Computed values

When Sc3Ru3Ge2B (P-62m) is calculated with r2SCAN meta-GGA, the germanium 4p occupation number per atom is 3.1, the EF-referenced center of mass of the occupied Ge 4p partial DOS is -2.82 eV, the boron 2p occupation number per atom is 2.5 and the EF-referenced center of mass of the occupied B 2p partial DOS is -3.47 eV.

We ran r2SCAN+rVV10 on U3Tl2Po6 (C2/m, No. 12) and found that its mean net atomic charge of U from Bader analysis is 1.59 e, its mean net atomic charge of Tl from Bader analysis is 0.43 e and its mean net atomic charge of Po from Bader analysis is -0.94 e.

We ran r2SCAN+rVV10 on Y8As3PTe3 (R-3m) and found that its optical reflectivity R at 450 nm is 31 %, its optical reflectivity R at 550 nm is 22 %, its optical reflectivity R at 633 nm is 26 % and its optical reflectivity R at 650 nm is 26 %.

We ran r2SCAN+rVV10 on AgV4Te8 (R-3m, No. 166) and found that its electronic density of states N(EF) with SO coupling is 0.39 per eV per atom.

We ran r2SCAN meta-GGA on Gd3Co2Ge4 (C2/m, No. 12) and found that its mean net atomic charge of Gd from Bader analysis is 1.47 e, its mean net atomic charge of Co from Bader analysis is -0.34 e and its mean net atomic charge of Ge from Bader analysis is -0.93 e.

When YAu4Zn2 (I4/mmm) is calculated with r2SCAN meta-GGA, the imaginary part of the interband dielectric function at 3 eV is 12 and the imaginary part of the interband dielectric function at 5 eV is 5.9.

When CsNaBr2 (P4/nmm) is calculated with r2SCAN+rVV10, the computed direct band gap is 4.84 eV.

When Ti5MnRh4 (P4/mmm, No. 123) is calculated with r2SCAN meta-GGA, the mean atomic volume is 14 Å^3/atom.

When RbNaAuAs (P21/m, No. 11) is calculated with r2SCAN+rVV10, the formation energy relative to the convex hull is 32 meV per atom, the crystal binding energy relative to isolated atoms is 2.75 eV per atom, the crystal density is 5.83 g/cm³ and the E_form (SOC) is -0.534 eV per atom.

We ran r2SCAN meta-GGA on the 99Ru Mössbauer spectrum of YRu2AlC (Cmcm) and found that its δIS (Ru, rel. to Ru metal) is -0.06 mm/s, its Mössbauer quadrupole coupling of ruthenium is -0.37 mm/s, its Vzz at the Ru nucleus is -4.75 ×10²¹ V/m² and its ηQ(Ru) is 0.66.

When Rb3Na3MgI8 (R-3m, No. 166) is calculated with r2SCAN+rVV10, the computed electronic band gap is 4.0 eV.

We ran r2SCAN meta-GGA on V2InC (P63/mmc) (remark: metallic, and in good metals electrons carry most of the heat) and found that its electron thermal conductivity ke at 300 K (WF law) is 28 W/m·K, its B/G ratio is 1.48, its longitudinal sound velocity is 6.64 km/s, its shear-wave speed cs is 3.96 km/s, its Debye-averaged speed of sound is 4.39 km/s, its Debye temp. is 552 K and its minimal lattice thermal conductivity (k_min) is 1.4 W/m·K.

We ran r2SCAN meta-GGA on La2RuAuIn (P21/m, No. 11) and found that its Vzz at the Ru nucleus is -17.5 ×10²¹ V/m², its ηQ(Ru) is 0.19, its magnitude of e²qQ/h at the Ru site is 194 MHz, its position of the highest-frequency peak in the ruthenium NQR spectrum is 57.9 MHz, its Vzz at the In nucleus is -18.8 ×10²¹ V/m² and its ηQ(In) is 0.04.

We ran r2SCAN meta-GGA on Sr2CaRhO6 (Fm-3m, No. 225) and found that its net spin moment is 0.0 μ_B/atom.

We ran r2SCAN meta-GGA on SrPtGa4 (Cmcm, No. 63) and found that its free-carrier plasma energy without interband screening is 4.84 eV, its minimum principal-axis bare plasma energy ħω_p,min is 3.93 eV, its lowest plasmon frequency is 13.42 eV, its plasmonic quality factor −ε1/ε2 at 633 nm is 0.53, its solar-weighted absorptance of an optically thick sample is 30 % and its daylight transmittance of a 10 nm film is 21 %.

We ran r2SCAN meta-GGA on TlNi2S3 (R-3m, No. 166) and found that its in-plane electron effective mass m*ab is 0.40 m_0 and its electron effective mass along c is 0.98 m_0.